DFT results

| formula | symmetry | method | density of states at the Fermi level [per eV per atom] |
|---|---|---|---|
| ZnRh<sub>4</sub>Sr<sub>2</sub>Sb<sub>3</sub> | P-4m2 | DFT-r2SCAN | 0.66 |